Computed values

Formula	Symmetry	Case	Theory	Remark	Surface energy per unit area [J/m^2]	expt.
Y5PdCu4	P4/mmm	(1 0 1) facet, 10.1 Å thick film	SOGGA	doubtful: it includes the strain energy of another functional's geometry	1.52	-
copper molybdate	Cmcm	(1 1 0) facet, 14.4 Å thick film	PET-OMat-S (machine-learned potential)	-	1.80	-
In2AlAs2Sb	Cm	(0 1 0) facet, 6.5 Å thick film	PET-OMAD-S (machine-learned potential)	-	0.55	-
V5Sn	Cmmm	(1 0 0) facet, 8.7 Å thick film	HSE	doubtful: it includes the strain energy of another functional's geometry	2.39	-
RbSbS2	P-1	(001) surface, 11.5 Å film	MACE-MPA-0 (machine-learned potential)	-	0.13	-
alumina	P2_1/c	(0 1 0) facet, 6.0 Å thick film	SevenNet-0 (machine-learned potential)	-	0.94	Al2O3 (phase not stated): mean surface energy = 0.905 J/m² (polycrystal)
Ni2AgIn2	P3m1	(11-20) facet, 8.6 Å thick film	GGA-PBEsol	-	1.17	-
Mg2Zn2S3Te	Cm	(010) surface, 4.0 Å film	rev-vdW-DF2	doubtful: it includes the strain energy of another functional's geometry	0.42	-
Zr4InSiC2	P-6m2	(11-20) surface, 5.0 Å film	PET-OMat-S (machine-learned potential)	-	1.81	-
Ru6Pt	C2/m	(1 0 0) facet, 4.4 Å thick film	GGA-PBEsol	-	2.97	-
Rb2PdF3Cl	Amm2	(1 1 0) facet, 3.5 Å thick film	vdW-DF3-opt1	doubtful: it includes the strain energy of another functional's geometry	0.23	-
IrPt2B2	C2/m	(1 0 0) facet, 12.1 Å thick film	SCAN+rVV10	doubtful: it includes the strain energy of another functional's geometry	2.33	-
V4Mo	R-3m	(0001) surface, 13.0 Å film	vdW-DF2	doubtful: it includes the strain energy of another functional's geometry	2.80	-
CoCu3Al6	P3m1	(11-20) facet, 4.1 Å thick film	r²SCAN	-	1.49	-
Zn3STe2	Imm2	(0 1 0) facet, 12.4 Å thick film	r²SCAN	-	0.29	-
Ag3In	I4/mmm	(1 0 0) facet, 4.2 Å thick film	optB88-vdW	doubtful: it includes the strain energy of another functional's geometry	0.92	-
SrSn2As2	R-3m	(11-20) facet, 8.4 Å thick film	r2SCAN+SOC	doubtful: it includes the strain energy of another functional's geometry	0.56	-
Ta2WCu	P4/mmm	(1 1 0) facet, 11.5 Å thick film	r2SCAN+SOC	-	2.66	-
BaCuSi	P4/nmm	(1 0 0) facet, 10.4 Å thick film	HSE	doubtful: it includes the strain energy of another functional's geometry	0.68	-
ScMn4P2	P4_2/mnm	(1 0 0) facet, 13.5 Å thick film	LDA	doubtful: it includes the strain energy of another functional's geometry	2.94	-
Sc4Zn3Si	R-3m	(10-10) facet, 5.4 Å thick film	PET-OMat-S (machine-learned potential)	-	1.27	-
La2RhSe	R-3m	(11-20) facet, 8.2 Å thick film	AM05	doubtful: it includes the strain energy of another functional's geometry	0.99	-
Al5P4As	Cm	(0 1 0) facet, 5.8 Å thick film	r²SCAN	-	1.06	-
InP	P42/mnm	(100) surface, 10.8 Å film	HSE12s	doubtful: it includes the strain energy of another functional's geometry	0.46	InP (F-43m): surface energy = 0.86 J/m² ((110) face, fracture surface energy)
NiCu2	P-3m1	(0001) surface, 12.2 Å film	MS-B86bl	-	1.53	-
BaVNiAs2	I-4m2	(100) surface, 7.9 Å film	MACE-MPA-0 (machine-learned potential)	-	0.91	-
monoclinic double perovskite Sr2InNbO6	-	(0 1 0) facet, 5.8 Å thick film	GGA-PBEsol	-	1.01	-
KZrSe2F	P21/m	(010) surface, 7.7 Å film	GGA-PBEsol	-	0.45	-
RhCu2Al3	P-3m1	(11-20) facet, 6.3 Å thick film	SOGGA	doubtful: it includes the strain energy of another functional's geometry	1.64	-
Ga3AlN2P2	R3m	(11-20) facet, 3.5 Å thick film	LDA	doubtful: it includes the strain energy of another functional's geometry	0.60	-
Pd5Se	C2/m	(010) surface, 10.8 Å film	vdW-DF2	doubtful: it includes the strain energy of another functional's geometry	0.61	-
Ca4Zn2Al	R-3m	(0001) facet, 8.4 Å thick film	HSE	doubtful: it includes the strain energy of another functional's geometry	0.40	-